DFT results

DD-PBE0 on HSE06 geometries run on α-GaN, Mn–F complex (Mn_Ga–F_N), charge +2, spin 2, about Cs symmetry, nucleus: Ga with 4 N at 1.94 to 1.97 Å, 3.3 Å from the atom with the most spin (remark: the isotropic part lacks core polarization) finished: A_iso(⁶⁹Ga) = 17.0 MHz, Ga-69 dipolar hyperfine constant A_dip (A∥ = A_iso + 2A_dip) = 1.05 MHz